Computed values

Sn2ZrF8 (space group C2/m), Au substituting for Sn, 1 in 6 | HSE06 hybrid DFT | theoretical largest E_g near the Fermi energy: 3.249 eV | theoretical occupied-unoccupied gap: 0.341 eV | net spin magnetisation per cell: 1 Bohr magnetons | largest atomic spin magnetic moment: 0.491 Bohr magnetons
MgCdSTe (space group I212121) | r2SCAN meta-GGA | theoretical largest E_g near the Fermi energy: 1.716 eV | theoretical occupied-unoccupied gap: 1.716 eV
KCuS (space group Pnma), Te_S, 1-in-8 replacement | HSE06 hybrid DFT | theoretical largest E_g near the Fermi energy: 3.010 eV | theoretical occupied-unoccupied gap: 3.010 eV
Ge3Si5 (space group I-42m), Al substituting for Ge (site 1 of 2), 1 in 24 | r2SCAN+SOC | theoretical largest E_g near the Fermi energy: 0.593 eV | theoretical occupied-unoccupied gap: 0.000 eV